Q: What does r²SCAN on HSE06 geometries give for a vacancy–vacancy defect pair (v_Hf–v_O) in m-hafnium oxide (charge -3, spin 1/2, on the O site with 3 Hf at a mean 2.08 Å, about C1 symmetry, nucleus: Hf with 6 O at 2.04 to 2.24 Å, 3.38 Å from the atom with the most spin)?
A: The site spin magnetisation (Voronoi-cell integration) is 0.278 electrons.

Task: estimate the r²SCAN on HSE06 geometries result for a Mg-for-Si substitution in alpha-quartz silica (charge -1, spin 1/2, about C1 symmetry, nucleus: Si with 4 O at 1.60 to 1.62 Å, 3.5 Å from the atom with the most spin) (remark: HSE06, which gave the structure, may spread the hole too far).
Answer: site spin magnetisation (Voronoi-cell integration) 0.000 electrons

Task: estimate the DD-PBE0 on HSE06 geometries result for a Cd substitutional in Si (silicon) (charge 0, spin 1, about C3v symmetry, nucleus: Si with 4 Si at 2.36 Å, 3.73 Å from the atom with the most spin, mean of 6 alike) (remark: the ground state is unsure).
Answer: site spin magnetisation (Voronoi-cell integration) 0.034 electrons

Task: estimate the HSE06 result for interstitial Si in β-silicon nitride (space group P63/m, hexagonal) (charge -3, spin 1/2, about C3h symmetry, nucleus: Si with 3 Si at 2.34 Å, part of the defect and with the most spin).
Answer: site spin magnetisation (Voronoi-cell integration) 0.660 electrons, PAW-sphere s spin population of the atom 0.010 electrons, Np↑ − Np↓ in the atom's PAW sphere 0.229 electrons and d contribution to the site's PAW-sphere spin magnetisation -0.002 electrons

Q: What does r²SCAN on HSE06 geometries give for a P–vacancy defect pair (P_Si–v_C) in 4H-silicon carbide (4H polytype, charge +2, spin 1/2, on the quasi-cubic site of C and the quasi-cubic site of Si, about C3v symmetry, nucleus: C with 4 Si at 1.85 to 1.90 Å, 4.87 Å from the atom with the most spin, mean of 3 alike)?
A: The site spin magnetisation (Voronoi-cell integration) is 0.028 electrons.

Task: estimate the PBEsol on HSE06 geometries result for a missing Ge atom in zincblende SiGe (an ordered alloy, charge -3, spin 1/2, about C2v symmetry, nucleus: Si with 4 Ge at 2.41 to 2.46 Å, 4.39 Å from the atom with the most spin, mean of 2 alike) (remark: a lower, rearranged state exists; the state is in doubt).
Answer: site spin magnetisation (Voronoi-cell integration) 0.039 electrons

Q: What does DD-PBE0 on HSE06 geometries give for a F–vacancy defect pair (F_O–v_O) in HfZrO4 (HZO) (space group Pc, monoclinic) (polar orthorhombic phase, Hf and Zr in alternate (001) planes, charge 0, spin 1/2, on the O site with 2 Hf and 1 Zr at a mean 2.11 Å and the O site with 2 Hf and 2 Zr at a mean 2.19 Å, about C1 symmetry, nucleus: Zr with 6 O at 2.07 to 2.25 Å, with the most spin)?
A: The site spin magnetisation (Voronoi-cell integration) is 0.202 electrons.

Task: estimate the r²SCAN on HSE06 geometries result for a missing In atom in bixbyite indium oxide (space group Ia-3, cubic) (charge +2, spin 3/2, on the In site with 6 O at a mean 2.19 Å, about C2 symmetry, nucleus: O with 1 O at 1.31 Å and 1 In at 2.47 Å, 3.51 Å from the atom with the most spin, mean of 2 alike) (remark: a lower, rearranged state exists; the state is in doubt; the ground state is unsure).
Answer: site spin magnetisation (Voronoi-cell integration) 0.468 electrons

Q: What does HSE06 give for a missing Si atom in ZrSiO4 (zirconium silicate) (space group I41/amd, tetragonal) (charge -1, spin 1/2, about C1 symmetry, nucleus: Si with 4 O at 1.62 to 1.63 Å, 2.94 Å from the atom with the most spin) (remark: the state is in doubt)?
A: The site spin magnetisation (Voronoi-cell integration) is 0.000 electrons.

Q: What does r²SCAN on HSE06 geometries give for a Cu-for-Ti substitution in anatase (titanium dioxide) (charge +1, spin 2, about Cs symmetry, nucleus: O with 2 Ti at 1.92 Å and 1 Cu at 1.96 Å, 1.96 Å from the atom with the most spin) (remark: a lower, rearranged state exists)?
A: The site spin magnetisation (Voronoi-cell integration) is 0.213 electrons.

Q: What does DD-PBE0 on HSE06 geometries give for Zn on Ga's site in β-Ga2O3 (space group C2/m) (charge 0, spin 1/2, on the Ga site with 4 O at a mean 1.84 Å, about Cs symmetry, nucleus: Ga with 6 O at 1.88 to 2.10 Å, 4.35 Å from the atom with the most spin, mean of 2 alike)?
A: The site spin magnetisation (Voronoi-cell integration) is 0.000 electrons.

Q: What does DD-PBE0 on HSE06 geometries give for a H interstitial defect in monoclinic zirconia (space group P21/c, monoclinic) (charge 0, spin 1/2, about C1 symmetry, nucleus: Zr with 7 O at 2.05 to 2.30 Å, 5.71 Å from the atom with the most spin) (remark: this charge is never the stable one)?
A: The site spin magnetisation (Voronoi-cell integration) is 0.008 electrons.

Q: What does PBEsol on HSE06 geometries give for a N-for-O substitution in rutile tin dioxide (charge +1, spin 1, about Cs symmetry, nucleus: Sn with 5 O at 2.00 to 2.07 Å and 1 N at 2.16 Å, 2.16 Å from the atom with the most spin) (remark: this charge is never the stable one)?
A: The site spin magnetisation (Voronoi-cell integration) is -0.004 electrons.

Q: What does PBEsol on HSE06 geometries give for N on O's site next to a vacancy of O in HfSiO4 (space group I41/amd) (charge 0, spin 1/2, about Cs symmetry, nucleus: Si with 4 O at 1.63 to 1.65 Å, 5.5 Å from the atom with the most spin) (remark: this charge is never the stable one)?
A: The site spin magnetisation (Voronoi-cell integration) is 0.003 electrons.

Task: estimate the HSE06 result for a vacancy–vacancy defect pair (v_O–v_O) in sinoite (disilicon dinitride oxide) (charge +1, spin 1/2, about Cs symmetry, nucleus: Si with 1 O at 1.63 Å and 3 N at 1.72 to 1.75 Å, 2.99 Å from the atom with the most spin, mean of 2 alike) (remark: this charge is never the stable one).
Answer: site spin magnetisation (Voronoi-cell integration) 0.005 electrons, PAW-sphere s spin population of the atom 0.001 electrons, Np↑ − Np↓ in the atom's PAW sphere 0.002 electrons and d contribution to the site's PAW-sphere spin magnetisation 0.001 electrons

Task: estimate the HSE06 result for a Pt-for-Ga substitution in GaN (gallium nitride) (charge 0, spin 3/2, about C3v symmetry, nucleus: Pt with 4 N at 2.09 to 2.10 Å, part of the defect and with the most spin).
Answer: site spin magnetisation (Voronoi-cell integration) 1.558 electrons, PAW-sphere s spin population of the atom -0.005 electrons, Np↑ − Np↓ in the atom's PAW sphere 0.052 electrons and d contribution to the site's PAW-sphere spin magnetisation 1.286 electrons

Q: What does r²SCAN on HSE06 geometries give for a Mn-for-Ga substitution in InGaZnO4 (IGZO) (space group P2/m, monoclinic) (Ga and Zn ordered in rows, charge 0, spin 2, about Cs symmetry, nucleus: In with 6 O at 2.14 to 2.25 Å, 3.63 Å from the atom with the most spin, mean of 2 alike)?
A: The site spin magnetisation (Voronoi-cell integration) is 0.003 electrons.

Q: What does DD-PBE0 on HSE06 geometries give for a vacancy–vacancy defect pair (v_Ga–v_P) in GaP (gallium phosphide) (charge -1, spin 1/2, about Cs symmetry, nucleus: Ga with 4 P at 2.36 to 2.38 Å, 3.75 Å from the atom with the most spin, mean of 2 alike) (remark: this charge is never the stable one)?
A: The site spin magnetisation (Voronoi-cell integration) is 0.011 electrons.

Task: estimate the PBEsol on HSE06 geometries result for a vacancy of O in hexagonal La2O3 (space group P-3m1) (charge -1, spin 1/2, on the O site with 6 La at a mean 2.73 Å, about C3v symmetry, nucleus: La with 7 O at 2.31 to 2.75 Å, 3.98 Å from the atom with the most spin, mean of 3 alike) (remark: this charge is never the stable one; the defect's images may have set the spin's place).
Answer: site spin magnetisation (Voronoi-cell integration) 0.008 electrons

Q: What does r²SCAN on HSE06 geometries give for a vacancy of C next to interstitial H in C (space group Fd-3m) (charge -2, spin 1/2, about Cs symmetry, nucleus: C with 4 C at 1.51 to 1.56 Å, 1.51 Å from the atom with the most spin, mean of 2 alike)?
A: The site spin magnetisation (Voronoi-cell integration) is 0.005 electrons.